formula  space group  theory  E_form [eV/atom]
OsTe2Cl12  P-1  r²SCAN+rVV10  -0.76